According to PBE+D3(BJ), W3ReS4Te4 [Pm] has a V/N of 21 Å^3/atom.

According to MACE-MPA-0 (machine-learned potential), CuAl5 [P-3m1] (-4.5% [0001] uniaxial strain, lateral dimensions fixed) (remark: without LO-TO splitting) has a highest optical phonon frequency at Γ of 329 cm-1.

At the PET-OMat-S (machine-learned potential) level, HgCdSeTe [Amm2] shows a formation energy from the elements of -0.2 eV atom⁻¹.

According to PBE, PdPb2 [I4/mcm] (under 2 GPa pressure) has a D(E) averaged from about 0.2 eV below to about 0.2 eV above EF of 0.476 states/eV per atom.